First-principles data

* model 2 of the a-SiO2/a-InGaZnO4 interface with a nearby oxygen vacancy, 0.5 Å into the a-InGaZnO4 from interface 1: HISS (remark: one site in one model; one charge is only metastable; the glass itself may hold the carrier; includes a wider rearrangement of the stack; a lower structure may be missing; the same calculation in HSE06 missed its lab check) +2/+1 CTL referenced to the VBM of amorphous InGaZnO4 3.72 eV